Calculated properties

mBJ predicts that LiHTaNbO6 [R3] has a hole mass (harmonic mean over directions) of 1.995 m_e.
PBEsol predicts that GaC$_2$N [P222$_1$] has a hole mass (harmonic mean over directions) of 0.397 m_e.
MS2 gives lanthanum scandium oxide [R$\bar{3}$c] a hole mass (harmonic mean over directions) of 0.872 m_e.
r2SCAN gives a sheet of bismuth trisulfide (remark: doubtful: two programs disagree under PBEsol) a hole mass (harmonic mean over directions) of 1.344 m_e.